DFT results

Crystal & Case & Method & Remark & Result \\
\hline
amorphous In-Zn mixed oxide with a molar In-to-Zn ratio of 2:1 & In atom (bonded to 5 O; to 6 O without the defect; 2.59 Å from the defect) at an O vacancy holding two H (charge +2; as one H on metal and a hydroxyl; the missing O was bonded to 2 In and 2 Zn; nearest metals Zn at 2.2 Å, In at 2.2 Å, Zn at 2.3 Å, In at 2.6 Å and In at 2.9 Å) & r2SCAN & such values missed their lab check, which had only other elements; a learned potential made the glass; includes a lasting rearrangement of the glass; the sign means little, as η is near 1 & ¹¹⁵In NQCC (C_Q) -240 MHz; EFG asymmetry parameter η 0.99 \\
amorphous In-Zn mixed oxide with a molar In-to-Zn ratio of 5:1 & In atom (neighbours O at 2.02, 2.05, 2.11, 2.22 and 2.23 Å; nearest metal In at 3.26 Å; 2.85 Å from the defect) at interstitial H (charge +1; as a hydroxyl; nearest metals In at 2.6 Å, In at 2.8 Å, In at 2.9 Å, In at 2.9 Å and In at 3.1 Å) & HSE06 on r²SCAN geometries & such values missed their lab check, which had only other elements; a learned potential made the glass & ¹¹⁵In NQCC (C_Q) 275 MHz; EFG asymmetry parameter η 0.65 \\
amorphous In-Ga oxide (In:Ga = 2:1) & In atom (bonded to 6 O at 2.11 to 2.29 Å), defect-free, quenched sample 3 & r²SCAN with semicore states & such values missed their lab check, which had only other elements; a learned potential made the glass & ¹¹⁵In NQCC (C_Q) 149 MHz \\